When an In atom (neighbours O at 2.08, 2.12, 2.14 and 2.20 Å; nearest metal Ga at 3.01 Å; 5.13 Å from the defect) with the most spin in its sphere at an O vacancy holding one H (charge 0; as H on metal; the missing O was bonded to 2 Ga and 2 Zn; nearest metals Zn at 1.7 Å, Zn at 2.0 Å, Ga at 2.2 Å, Ga at 2.4 Å and Zn at 3.4 Å) in amorphous InGaZnO₄ is calculated with r²SCAN (remark: a learned potential made the glass; this form is never the stable one in HSE06), the integrated s spin density within the atom's PAW sphere is 0.045 electrons, the p contribution to the atom's net spin in its projector augmented-wave (PAW) sphere is 0.065 electrons and the nd↑ − nd↓ in the atom's PAW sphere is 0.017 electrons.
When a Ga atom (neighbours O at 1.79, 1.90, 1.90 and 1.94 Å; nearest metal Ga at 3.09 Å; 4.75 Å from the defect) at an O vacancy (charge +1; the missing O was bonded to 2 Ga and 1 Zn; nearest metals Ga at 1.7 Å, Ga at 1.7 Å, Zn at 2.1 Å, Zn at 3.6 Å and Zn at 3.8 Å) in amorphous gallium zinc oxide with an atomic Ga:Zn ratio of 2:1 is calculated with r²SCAN (remark: a learned potential made the glass; this form is never the stable one in HSE06), the integrated s spin density within the atom's PAW sphere is 0.001 electrons, the p contribution to the atom's net spin in its projector augmented-wave (PAW) sphere is 0.002 electrons and the nd↑ − nd↓ in the atom's PAW sphere is 0.000 electrons.